First-principles data

Crystal & Space group & Case & Method & Remark & Result \\
\hline
TiNb$_{3}$O$_{8}$ & Immm & at 16 gigapascals & revPBE & - & volume 11.1 Å³/atom \\
NaI3 & I4/mmm & - & vdW-DF & - & volume 43.8 Å³/atom \\
WC-type MoN & P-6m2 & - & DFT (PBEsol) & - & lowest optical phonon at the zone centre (negative if imaginary) 502.7 cm⁻¹ \\
Cd2SeSO8 & Pm & under biaxial strain of +1% in the (001) plane & HSE06@PBE & - & calculated smallest direct gap 4.235 eV \\
LiAlCl4 & - & sheet & r2SCAN+rVV10 & - & electron affinity 2.67 eV \\
ordered In$_{0.5}$Ga$_{0.5}$Se$_{0.5}$Te$_{0.5}$ & R3m & +3% (0001) biaxial strain & PET-OMAD-S+D3(BJ) (machine-learned potential) & without LO-TO splitting & top optical phonon 246 cm-1 \\
ordered Hf$_{0.5}$Zr$_{0.5}$GeO$_{4}$ & Cm & - & DFT (PBE) & - & mean electron mass 0.62 m_e \\
SnGe$_{7}$Si$_{4}$ & P3m1 & +3% (0001) biaxial strain, out-of-plane dimension fixed & PET-MAD-S 1.6 (machine-learned potential) & - & energy relative to the unstrained cell 20.28 meV/atom; mean in-plane stress, positive in tension 4.452 GPa \\
ordered Mg$_{0.6}$Cd$_{0.4}$O & I4/mmm & +2.4% (100) biaxial strain & DFT (PBEsol) & - & lattice constant c 22.77 Å; density 5.446 g/cm³; mean distance to the nearest neighbour 2.181 Å; shortest distance from Mg to its first shell of neighbours 2.076 Å; longest distance from Mg to its first shell of neighbours 2.332 Å; strain normal to the (100) plane -1.662 % \\
Nb3Cr8Al & R3m & - & DFT (PBE) & - & largest spin moment on one atom 0.000 μB \\
Ga$_{2}$AlAs$_{3}$ & P3m1 & - & MACE-MPA-0+D3(BJ) (machine-learned potential) & - & volume 22.8 Å³/atom \\
MnZnO$_{2}$ & P3m1 & non-spin-polarized & DFT (PBEsol) & - & volume 11.0 Å³/atom \\
PbBi$_{2}$HfO$_{6}$ & R3 & - & PW91 & doubtful & mean electron mass 0.83 m_e \\
InAlO3 & R3c & +1.5% uniaxial strain along [1-100], other dimensions held & DFT (LDA) & - & calculated smallest direct gap 2.306 eV \\
GaB3N2P2 & Imm2 & - & PBE+D3(BJ) & doubtful & hole mass (harmonic mean over directions) 0.470 m_e \\
NbMoCo$_{6}$ & P$\bar{6}$m2 & - & vdW-DF2 & - & density of states within about 0.2 eV of the Fermi level 1.002 states/eV per atom \\